According to RPBE on rescaled r2SCAN geometries, an unsupported (111) film with a thickness of 1.19 nm, made of tungsten (Im3̄m) (13 atomic layers, 300 K, current along [1-21]) (remark: not checked against measurements) has a ballistic conductance divided by width (G_b/W) of 7.29 G₀/nm, a ballistic conductance per unit cross-sectional area of 0.471 ×10¹⁵ S/m², a ballistic conductance per unit area relative to bulk of 0.551 and a ratio of electrical conductivity to that of the bulk for a common constant relaxation time of 0.247.
According to a collision-limit estimate on r2SCAN-D4//PBE0-D3(BJ), the gas-phase reaction SnMe(NH2)3 → Sn(NH2)3 + Me (remark: not checked against measurements) has a log10 of the upper limit to the high-pressure-limit rate constant (s⁻¹) at 200 °C of -8.1, a log10 of the upper limit to the high-pressure-limit rate constant (s⁻¹) at 300 °C of -3.6 and a log10 of the upper limit to the high-pressure-limit rate constant (s⁻¹) at 400 °C of -0.4.